Calculations on a neutral Cs vacancy (VCs) in CsKMnH6 (No. 216) (periodic cell with 36 atoms) with GGA-PBEsol yield an average outward relaxation of the first-neighbor shell around the defect of 0.041 Å and a maximum change in position of a host atom of 0.102 Å.

With PET-OMat-S+D3(BJ) (machine-learned potential), we obtain for InBiSb6Te12 (No. 6) an enthalpy of formation of -0.2 eV per atom.

Calculations on ordered GeSe0.5Te0.5 (No. 8) with r2SCAN meta-GGA yield a calculated electronic band gap of 0.6 eV.

Calculations on a thin (001)-oriented layer of silver (≈8 Å thick, Ag → Co substitution at the outermost Ag sites) with GGA-PBE yield a mean density of states in a window of roughly ±0.2 eV centred on EF of 1.573 states/eV per atom, an electron spin polarization in an energy window around EF of -82.92 % and a maximum local spin moment of 2.014 μ_B.

With rVV10, we obtain for ordered Sn0.25Ge0.75S0.25Se0.75 (No. 6) a volume of 25 Å3/atom.

Calculations on a substitutional Cl impurity at the B site (ClB) in MoAlB MAB phase (No. 63) (substituted fraction x = 1/10) with GGA-PBEsol yield a ΔE_sub of 6.2 eV.

With PBE+U, we obtain for a neutral Ni vacancy in MgNiO2 (R-3m) (28-atom cell) a net spin magnetic moment per cell of 10 μ_B and a maximum local spin moment of 1.630 μ_B.

With SevenNet-l3i5 (machine-learned potential), we obtain for a substitutional C impurity at the N site (CN) (next to 6 Hf) in ordered Hf0.6Zr0.4N (No. 12) (substituted fraction x = 1/15) a ΔE_sub of 1.3 eV.